HSE06-D3(BJ)//r2SCAN+rVV10 predicts that the reaction Si* + F* + Ga(NMe2)3(g) → Si(NMe2)* + GaF(NMe2)2(g) at a top Si atom (originally bonded to 3 O and 1 F) on α-cristobalite SiO2(101), θ(F) = 4.9 nm⁻² (lateral cell area of 1.63 nm²) (remark: not checked against measurements) has a reaction energy of the ligand's uptake of -0.12 eV.
ωB97M-V//r2SCAN+rVV10 gives the reaction Hf(acac)2* + Hacac(g) → Hf(acac)3* + H* (on O) at a top Hf atom (originally bonded to 5 O) on bare amorphous HfO2 (1.19 nm² cell) (remark: not checked against measurements; a state may be metastable; crowded by its periodic images; one patch of a glass that a learned potential made) a reaction energy of the ligand's uptake of -1.21 eV.
r2SCAN+rVV10 predicts that the reaction Ti* + CF3COOH(g) → Ti(CF3COO)* + H* (on O) at a top Ti atom (originally bonded to 5 O) on bare (110) surface of rutile TiO2 (lateral cell area of 1.15 nm²) (remark: not checked against measurements; sensitive to the slab's thickness) has a reaction energy of the ligand's uptake of -2.30 eV.
HSE06-D3(BJ)//r2SCAN+rVV10 predicts that the reaction SnH2* + F* + SiH4(g) → SnH3* + SiH3F(g) at a top Sn atom (originally bonded to 5 O and 1 F) on rutile SnO2(110) fluorinated to a coverage of 9.3 F atoms/nm² (lateral cell area of 1.29 nm²) (remark: not checked against measurements; a state may be metastable; sensitive to the slab's thickness) has a reaction energy of the ligand's uptake of 1.01 eV.
HSE06-D3(BJ)//r2SCAN+rVV10 predicts that the reaction ZnCl2* + CH3CN(g) → ZnCl2(CH3CN)* at a top Zn atom (originally bonded to 3 O) on bare wurtzite ZnO(10-10) (1.34 nm² cell) (remark: not checked against measurements; a state may be metastable) has a reaction energy of the ligand's uptake of -0.82 eV.
ωB97M-V//r2SCAN+rVV10 predicts that the reaction Zr(OCH3)3* + F* + Si(CH3)3(OCH3)(g) → Zr(OCH3)4* + SiF(CH3)3(g) at a top Zr atom (originally bonded to already come out onto the surface, 6.4 Å from its site, and has 6 F) on fluorinated (-111) surface of monoclinic ZrO2 with 18.0 F atoms per nm² (reconstructed surface, 1.33 nm² cell) (remark: not checked against measurements; includes a rearrangement of the surface; the surface has many rebuilt forms, and lower ones may exist; the surface is metastable, as it has a lower form) has a reaction energy of the ligand's uptake of -0.27 eV.
ωB97M-V//r2SCAN+rVV10 predicts that the reaction Cr* + CH3SH(g) → Cr(SCH3)* + H* (on O) at a top Cr atom (originally bonded to 5 O) on bare Cr2O3(01-12) (1.32 nm² cell) (remark: not checked against measurements) has a reaction energy of the ligand's uptake of -1.57 eV.
HSE06-D3(BJ)//r2SCAN+rVV10 gives the reaction La(Me2amd)* + F* + H(Me2amd)(g) → La(Me2amd)2* + HF(g) (Me2amd = N,N'-dimethylacetamidinate) at a top La atom (originally bonded to 9 F) on LaF3(0001) (lateral cell area of 1.33 nm²) (remark: not checked against measurements; a state may be metastable) a reaction energy of the ligand's uptake of 0.64 eV.